crystal; symmetry; case; method; result; experiment
TiNbMo2; Fm-3m; -; DFT-PBEsol; "crystallographic density Dx 8.767 g/cm3; mean NN distance 2.735 Å; lattice parameter a 6.317 Å; average Mo-site bond length (8 nearest neighbors) 2.735 Å"; -
InCuPd4; P3m1; -; DFT-PBEsol; "crystallographic density Dx 11.03 g/cm3; mean NN distance 2.686 Å; lattice parameter a 2.842 Å; unit cell dimension c 13.00 Å; average Pd-site bond length (12 nearest neighbors) 2.785 Å"; -
L12 Al3Ti; Pm-3m; uniaxially strained by +1% along [110]; DFT-r2SCAN; "crystallographic density Dx 3.436 g/cm3; mean NN distance 2.793 Å; minimum first-shell coordination distance d_min of Ti 2.793 Å; longest center-to-vertex distance in the Ti coordination polyhedron 2.825 Å; average Poisson strain -0.206 %"; unstrained Al3Ti (I4/mmm): density 3.4 g/cm³
CuCsTe; P63/mmc; -; DFT-r2SCAN; "crystallographic density Dx 5.323 g/cm3; mean NN distance 3.023 Å; lattice parameter a 4.487 Å; unit cell dimension c 11.60 Å; average Cs-site bond length (12 nearest neighbors) 3.888 Å"; -
Ni5Fe3; P2/m; -; DFT-r2SCAN; "crystallographic density Dx 8.670 g/cm3; mean NN distance 2.470 Å; lattice parameter a 5.016 Å; lattice parameter b 3.487 Å; unit cell dimension c 5.614 Å; ∠(a, c) of the conventional cell 115.9 degrees"; -
Mo2OF8; C2/m; -; r²SCAN+rVV10; "crystallographic density Dx 3.672 g/cm3; mean NN distance 1.872 Å; lattice parameter b 8.680 Å; unit cell dimension c 6.409 Å; Mo–neighbour distance averaged over the 6 closest atoms 1.912 Å"; -
Cr2Mo6Sc3Zr; R3m; -; DFT-r2SCAN; "crystallographic density Dx 7.253 g/cm3; mean NN distance 2.765 Å; lattice parameter a 5.306 Å; unit cell dimension c 25.52 Å; average Sc-site bond length (16 nearest neighbors) 3.126 Å"; -
NaSbW2O8; I-4; -; DFT-HSE06; "crystallographic density Dx 6.873 g/cm3; mean NN distance 1.892 Å; lattice parameter a 5.230 Å; unit cell dimension c 11.31 Å; average Sb-site bond length (8 nearest neighbors) 2.409 Å"; -
HfZrTi8Mn2; P-1; -; DFT-r2SCAN; "crystallographic density Dx 6.312 g/cm3; mean NN distance 2.550 Å; lattice parameter a 5.302 Å; lattice parameter b 5.485 Å; unit cell dimension c 7.116 Å; Zr–neighbour distance averaged over the 14 closest atoms 3.015 Å"; -
PbHf4Ge; I422; -; DFT-r2SCAN; "crystallographic density Dx 13.03 g/cm3; mean NN distance 2.853 Å; lattice parameter a 6.782 Å; unit cell dimension c 5.509 Å; average Ge-site bond length (10 nearest neighbors) 2.889 Å"; -
ScLiO2; R-3m; -; DFT-HSE06; "crystallographic density Dx 2.787 g/cm3; mean NN distance 1.853 Å; lattice parameter a 3.199 Å; unit cell dimension c 16.92 Å; Li–neighbour distance averaged over the 2 closest atoms 1.761 Å"; -
Sn2Ag3CuY4; Cm; -; DFT-r2SCAN; "crystallographic density Dx 7.043 g/cm3; mean NN distance 2.831 Å; lattice parameter a 8.932 Å; lattice parameter b 7.221 Å; unit cell dimension c 7.505 Å; ∠(a, c) of the conventional cell 107.3 degrees"; -
NiCu2Ta4; Cmmm; -; DFT-r2SCAN; "crystallographic density Dx 14.44 g/cm3; mean NN distance 2.550 Å; lattice parameter a 4.921 Å; lattice parameter b 8.462 Å; unit cell dimension c 5.023 Å; Cu–neighbour distance averaged over the 4 closest atoms 2.454 Å"; -
Sn2PbBeTe4; P2/m; -; DFT-PBEsol; "crystallographic density Dx 6.994 g/cm3; mean NN distance 2.919 Å; lattice parameter a 7.400 Å; lattice parameter b 4.317 Å; unit cell dimension c 7.572 Å; ∠(a, c) of the conventional cell 108.9 degrees"; -
CaAgRbH4; I4mm; -; DFT-r2SCAN; "crystallographic density Dx 2.995 g/cm3; mean NN distance 2.134 Å; lattice parameter a 4.138 Å; unit cell dimension c 15.38 Å; average Ag-site bond length (9 nearest neighbors) 3.166 Å"; -
ZrLiNO; P-6m2; -; DFT-r2SCAN; "crystallographic density Dx 4.361 g/cm3; mean NN distance 2.107 Å; lattice parameter a 3.650 Å; unit cell dimension c 4.231 Å; average Zr-site bond length (5 nearest neighbors) 2.111 Å"; -
PbMg3Se4; I-42m; -; DFT-r2SCAN; "crystallographic density Dx 4.231 g/cm3; mean NN distance 2.626 Å; lattice parameter a 6.208 Å; unit cell dimension c 12.14 Å; average Pb-site bond length (4 nearest neighbors) 2.940 Å"; -
HgCd3Se2Te2; P3m1; -; DFT-r2SCAN; "crystallographic density Dx 6.160 g/cm3; mean NN distance 2.721 Å; lattice parameter a 4.495 Å; unit cell dimension c 14.65 Å; average Hg-site bond length (4 nearest neighbors) 2.812 Å"; -
Al4P3N; P-43m; -; DFT-r2SCAN; "crystallographic density Dx 2.559 g/cm3; mean NN distance 2.126 Å; lattice parameter a 5.185 Å; P–neighbour distance averaged over the 4 closest atoms 2.340 Å; N–neighbour distance averaged over the 4 closest atoms 1.998 Å"; -
Mg2ZnS2Te; Cmc21; -; DFT-r2SCAN; "crystallographic density Dx 3.430 g/cm3; mean NN distance 2.439 Å; lattice parameter a 12.23 Å; lattice parameter b 7.161 Å; unit cell dimension c 6.760 Å; Te–neighbour distance averaged over the 4 closest atoms 2.710 Å"; -
LuLaH4; P4/nmm; m/n superlattice, m = 2, n = 2; DFT-r2SCAN; "crystallographic density Dx 6.989 g/cm3; mean NN distance 2.269 Å; lattice parameter a 3.710 Å; unit cell dimension c 10.97 Å; La–neighbour distance averaged over the 8 closest atoms 2.413 Å; Lu–neighbour distance averaged over the 8 closest atoms 2.209 Å"; -
HfNb2MoC4; P2/m; -; DFT-r2SCAN; "crystallographic density Dx 9.359 g/cm3; mean NN distance 2.231 Å; lattice parameter a 5.489 Å; lattice parameter b 3.175 Å; unit cell dimension c 5.490 Å; ∠(a, c) of the conventional cell 109.5 degrees"; -
h-ScN; P63/mmc; -; DFT-r2SCAN; "crystallographic density Dx 3.626 g/cm3; mean NN distance 2.150 Å; lattice parameter a 3.723 Å; unit cell dimension c 4.499 Å; average Sc-site bond length (5 nearest neighbors) 2.189 Å"; ScN (Fm-3m): density 4.2 g/cm³
AuZr3; P4/mmm; -; DFT-r2SCAN; "crystallographic density Dx 9.068 g/cm3; mean NN distance 3.033 Å; lattice parameter a 3.233 Å; unit cell dimension c 8.248 Å; average Zr-site bond length (14 nearest neighbors) 3.291 Å"; -